{"formula": "rhombohedral RhNb3(PO4)6", "sg": "R3, no. 146", "xc": "r²SCAN", "shear modulus of elasticity [GPa]": 43.5, "E [GPa]": 106, "Poisson coefficient": 0.21, "volumetric mass density [g/cm^3]": 3.34, "bulk modulus (K) [GPa]": 60.7, "Ranganathan–Ostoja-Starzewski anisotropy index": 1.1}
{"formula": "monoclinic MnPd2Au6", "sg": "C2/m, no. 12", "xc": "r²SCAN", "size of the spin moment per manganese atom with spin-orbit interaction included [μ_B]": 4.30}
{"formula": "KCuHfS3", "sg": "Cmcm", "xc": "r²SCAN", "effective mass of electrons [m_0]": 0.74}
{"formula": "trigonal KErSnI6", "sg": "P312, no. 149", "xc": "r2SCAN+rVV10", "closest Er–I contact distance [Å]": 3.00, "closest Sn–I contact distance [Å]": 3.16, "closest K–I contact distance [Å]": 3.45}
{"formula": "monoclinic AlPSe", "sg": "P21/m, no. 11", "xc": "r2SCAN+rVV10", "elastic modulus c11 [GPa]": 22.6, "elastic modulus c12 [GPa]": 3.2, "elastic modulus c13 [GPa]": 6.6, "elastic modulus c22 [GPa]": 112, "elastic modulus c23 [GPa]": 16.0, "elastic modulus c33 [GPa]": 56.9}
{"formula": "monoclinic C9H18ClN", "sg": "P21, no. 4", "xc": "r2SCAN+rVV10", "closest H–N contact distance [Å]": 1.06, "closest C–H contact distance [Å]": 1.09, "C–C nearest-neighbor distance [Å]": 1.52, "closest H–Cl contact distance [Å]": 2.01}
{"formula": "Sc6As2P3Se", "sg": "C2/m", "xc": "r²SCAN", "elastic modulus c44 [GPa]": 88.8, "elastic modulus c55 [GPa]": 61.5, "elastic modulus c66 [GPa]": 57.9, "elastic modulus c15 [GPa]": 14.2, "elastic modulus c25 [GPa]": -7.9, "elastic modulus c35 [GPa]": -6.1}
{"formula": "orthorhombic Y2Ag2Al3", "sg": "Cmcm, no. 63", "xc": "r²SCAN", "volume per atom [Å³ per atom]": 21}